rock-salt MgS(110) slab, 9.2 Å film by PBE+D3(BJ) → theoretical energy gap 1.27 eV
HgSSeZn (space group P3m1) by PBE → theoretical E_LUMO − E_HOMO 0.000 eV, theoretical largest gap near E_F 0.202 eV